Calculated properties

1. trigonal Ag1 Cu2 Na1 Se2 (space group P-3m1): r2SCAN calculated band gap Eg 0.0 eV
2. trigonal Al2 Pt3 (space group P-3m1): r2SCAN nearest-neighbour Pt–Al distance 2.51 Å
3. hexagonal Ge6 Ni6 Sc1 (space group P6/mmm): r2SCAN average interband ε₂ between 800 and 2500 nm 36
4. rhombohedral Co2 Fe15 Nd2 (space group R-3m): r2SCAN plasma frequency 3.35 eV, rms Fermi velocity ⟨v_F²⟩^(1/2) 3.07 ×10⁵ m/s, resistivity–mean free path product (ρλ) 17.8 ×10⁻¹⁶ Ω m², lowest plasma frequency ωp 3.32 eV, largest intraband plasma frequency 3.41 eV, resistivity–mean free path product along the best axis 15.9 ×10⁻¹⁶ Ω m²
5. monoclinic In1 Pa1 Ru1 (space group C2/m): r2SCAN worst-axis ρ0λ 46.5 ×10⁻¹⁶ Ω m²
6. hexagonal B4 Cr1 Nb1 (space group P6/mmm): r2SCAN distance between nearest boron atoms 1.76 Å, nearest-neighbour Cr–B distance 2.33 Å, nearest-neighbour Nb–B distance 2.45 Å
7. orthorhombic C10H12Br6N4O (space group Fdd2): r²SCAN+rVV10 shifted to the HSE06 gap n∞ 1.81, high-frequency dielectric constant ε∞ 3.28, refractive index n (λ = 589 nm) 1.86, long-wavelength Δn 0.261, optical anisotropy Δn (589 nm) 0.294, Abbe coefficient 25
8. monoclinic Cl1 F6 Na1 (space group C2/m): r²SCAN+rVV10 shifted to the HSE06 gap index of refraction at 31° to the a-axis for a wavelength of 589 nm 1.87, refractive index n along [010] at λ = 589 nm 1.94, RI at 589 nm (43° from the c axis) 1.97
9. orthorhombic As2 Cr1 Fe1 (space group Pnnm): r2SCAN mean net atomic charge of Cr from Bader analysis 0.97 e, mean net atomic charge of Fe from Bader analysis 0.61 e, mean net atomic charge of As from Bader analysis -0.79 e
10. Sr3Pt8Au (space group R3m): r2SCAN platinum 5d occupation number per atom 9.1, mean energy of the filled platinum 5d states measured from the Fermi level -2.95 eV, gold 5d occupation number per atom 9.8, mean energy of the filled gold 5d states measured from the Fermi level -3.46 eV
11. trigonal Ba1 Ir1 Mg1 O6 (space group P312): r2SCAN barium 5p occupation number per atom 5.9, normalized first moment of the occupied Ba 5p projected density of states about the VBM -10.94 eV, iridium 5d occupation number per atom 5.6, normalized first moment of the occupied Ir 5d projected density of states about the VBM -6.52 eV, oxygen 2p occupation number per atom 4.9, normalized first moment of the occupied O 2p projected density of states about the VBM -2.77 eV
12. monoclinic Nb1 Sn1 Ta4 (space group C2/m): r2SCAN average volume of tantalum atoms by Bader partitioning 18.2 Å³, average volume of niobium atoms by Bader partitioning 16.7 Å³, average volume of tin atoms by Bader partitioning 22.2 Å³